DFT results

r²SCAN predicts that Zr2Ir3Si4 (space group Cmce) has a L* of 75, an a* coordinate in CIELAB color space of -1, a b* of 5 and a C* value in CIELAB color space of 5.

r²SCAN predicts that ZnPt2Sr (space group R-3m, no. 166) has a L* of 77, an a* coordinate in CIELAB color space of -1, a b* of 0.00 and a C* value in CIELAB color space of 1.

r²SCAN gives YbCa5O6 (space group C2/m, no. 12) a L* of 37, an a* coordinate in CIELAB color space of -1, a b* of 0.00 and a C* value in CIELAB color space of 1.

r²SCAN predicts that NbHfGe (space group Pnma, no. 62) has a L* of 76, an a* coordinate in CIELAB color space of 0.00, a b* of 3 and a C* value in CIELAB color space of 3.

r²SCAN predicts that AlTmGe (space group Cmcm, no. 63) has a L* of 78, an a* coordinate in CIELAB color space of 4, a b* of -1 and a C* value in CIELAB color space of 4.

r²SCAN predicts that In5RhBa (space group P4/mmm, no. 123) has a L* of 85, an a* coordinate in CIELAB color space of 2, a b* of 8 and a C* value in CIELAB color space of 9.

r2SCAN+rVV10 predicts that gallium bismuthide (space group P4/nmm, no. 129) has a L* of 88, an a* coordinate in CIELAB color space of -2, a b* of 1 and a C* value in CIELAB color space of 3.

r²SCAN predicts that InYLa2 (space group P4/mmm, no. 123) has a L* of 82, an a* coordinate in CIELAB color space of 2, a b* of 2 and a C* value in CIELAB color space of 3.

r²SCAN gives AuCoFe2N (space group P4/mmm, no. 123) a L* of 74, an a* coordinate in CIELAB color space of 2, a b* of 1 and a C* value in CIELAB color space of 2.

r²SCAN gives CuPd3La4 (space group Pmm2, no. 25) a L* of 75, an a* coordinate in CIELAB color space of 0.00, a b* of 9 and a C* value in CIELAB color space of 9.

r²SCAN predicts that GaIn8Pt3 (space group Pm-3m, no. 221) has a L* of 84, an a* coordinate in CIELAB color space of -4, a b* of -1 and a C* value in CIELAB color space of 4.

r²SCAN gives Bi2InZr6 (space group P-62m, no. 189) a L* of 73, an a* coordinate in CIELAB color space of 12, a b* of 0.00 and a C* value in CIELAB color space of 12.

r²SCAN predicts that Rh4CaP3 (space group P4/mmm, no. 123) has a L* of 78, an a* coordinate in CIELAB color space of -6, a b* of 8 and a C* value in CIELAB color space of 10.

r²SCAN gives BaRhZnIn2 (space group P4/mmm) a L* of 76, an a* coordinate in CIELAB color space of -2, a b* of -7 and a C* value in CIELAB color space of 7.

r²SCAN predicts that Al8Pt3Sc3 (space group C2/m, no. 12) has a L* of 77, an a* coordinate in CIELAB color space of 2, a b* of 2 and a C* value in CIELAB color space of 3.

r²SCAN predicts that Pt3Ca2 (space group Cmce, no. 64) has a L* of 74, an a* coordinate in CIELAB color space of 0.00, a b* of 0.00 and a C* value in CIELAB color space of 0.00.

r²SCAN predicts that Ag2Mg3La (space group P6/mmm, no. 191) has a L* of 87, an a* coordinate in CIELAB color space of 1, a b* of 6 and a C* value in CIELAB color space of 6.

r²SCAN predicts that RhNi6Mn (space group P4/mmm, no. 123) has a L* of 84, an a* coordinate in CIELAB color space of 0.00, a b* of 1 and a C* value in CIELAB color space of 1.

r²SCAN gives Au2Fe (space group I4/mmm, no. 139) a L* of 83, an a* coordinate in CIELAB color space of 2, a b* of -1 and a C* value in CIELAB color space of 2.

r²SCAN predicts that Au5PtLi2 (space group I4/mmm, no. 139) has a L* of 83, an a* coordinate in CIELAB color space of 0.00, a b* of 9 and a C* value in CIELAB color space of 9.

r²SCAN predicts that Pt4Pd5Sc4 (space group I4/m, no. 87) has a L* of 77, an a* coordinate in CIELAB color space of 4, a b* of -2 and a C* value in CIELAB color space of 4.

r²SCAN predicts that RaGa2 (space group P6/mmm) has a L* of 69, an a* coordinate in CIELAB color space of -1, a b* of -9 and a C* value in CIELAB color space of 10.

r²SCAN predicts that InAu2Sr (space group R-3m, no. 166) has a L* of 84, an a* coordinate in CIELAB color space of -5, a b* of 25 and a C* value in CIELAB color space of 26.

r²SCAN predicts that Au5Hf3 (space group P4/mmm, no. 123) has a L* of 74, an a* coordinate in CIELAB color space of 2, a b* of 0.00 and a C* value in CIELAB color space of 2.